[r2SCAN+rVV10] Si(110) surface with each topmost Si atom bonded to one H atom, etch step (*Si)(*SiH)2Si• + HBr(g) → (*Si)(*SiH)2SiBr + H(g) (the dangling bond taking Br from HBr), simulation cell of 1.25 nm²: vibrational zero-point correction to ΔE_ads of the unreacted molecule = -0.02 eV, vibrational zero-point energy of the separated products relative to that of the separated reactants = -0.13 eV